According to r2SCAN + a Boltzmann size-effect model, orthorhombic Nb₃B₄ (space group Immm) ((010) top surface, current in that plane and perpendicular to [100], single crystal with fully diffuse surfaces) (remark: not checked against measurements; its bulk resistivity comes from a calculation that missed its lab check) has a ρ_film (5 nm, 295 K) of 23.6 μΩ cm, a ρ_film (10 nm, 295 K) of 17.6 μΩ cm and a ρ_film (20 nm, 295 K) of 14.3 μΩ cm.